Simulation summary

According to r2SCAN molecular dynamics, the recoil ejection of SiBr from the surface of Si(111):H (1 H per top Si) after H → Br exchange at 5.2 sites/nm² (SiBr recoiling as a unit along the outward normal, bound to the surface by 3 Si–Si bonds, its Si initially 2.23 Å below the uppermost atom, 1.15 nm² supercell at 0 K) (remark: this method missed its lab check on differences between elements' cohesive energies; a weaker kick already tears the group apart; the threshold for a recoil of one of its atoms alone could be quite different) has a threshold recoil energy (at which the Si leaves as Si) of 16.0 eV.

At the r2SCAN molecular dynamics level, the recoil ejection of H from the surface of amorphous SiO2 with 2.1 OSiMe3 and 2.1 OH per nm² (outermost H atom with 1 H-C bond to the surface, recoil along the outward surface normal, 1.45 nm² cell, 0 K) (remark: not checked against measurements; a learned potential made the glass) shows a recoil energy at the ejection threshold of 4.83 eV and a threshold recoil energy / frozen-atom removal energy of 1.01.

According to r2SCAN molecular dynamics, the recoil ejection of Ge from the surface of adsorbate-free Si0.5Ge0.5(100) with p(2×2) dimer buckling (kick along the outward normal to the Ge atom, which has 1 Ge-Ge and 2 Ge-Si bonds to the surface and lies 0.01 Å below the highest atom, 1.22 nm² cell at 0 K) (remark: not checked against measurements) has a recoil energy at the ejection threshold of 7.58 eV and a threshold recoil energy / frozen-atom removal energy of 1.34.

At the r2SCAN molecular dynamics level, the recoil ejection of Si(NH2) from the surface of β-Si3N4(0001) with 6.0 NH2 and 6.0 NH per nm² (kick along the outward normal to the group Si(NH2) as a whole, which has 3 Si-N bonds to the surface and whose Si lies 2.27 Å below the highest atom, 1.50 nm² cell at 0 K) (remark: not checked against measurements; the threshold for a recoil of one of its atoms alone could be quite different) shows a recoil energy at the ejection threshold of 21.5 eV and a threshold recoil energy / frozen-atom removal energy of 1.69.